- non-crystalline TiO2 with 4.1 surface OH groups per square nanometer, H2 adsorbed on a full inhibitor layer of (dimethylamino)trimethylsilane (bound by SiMe3(NMe2) + H* → SiC3H9* + C2H7N; 3.4 per nm²), 1.46 nm² cell: r2SCAN+rVV10 (remark: one patch of a glass that a learned potential made) shortest hydrogen–titanium distance, from the molecule to the surface 3.30 Å, net QTAIM (Bader) charge of the adsorbed species 0.00 e
- cubic Sc2O3 (No. 206), B atom occupying an O lattice site, with the pure elements as reservoirs: r2SCAN with HSE06 band edges (remark: not checked against measurements) defect formation energy with EF halfway between the VBM and CBM 6.01 eV, most stable charge state with the Fermi level at midgap 3 e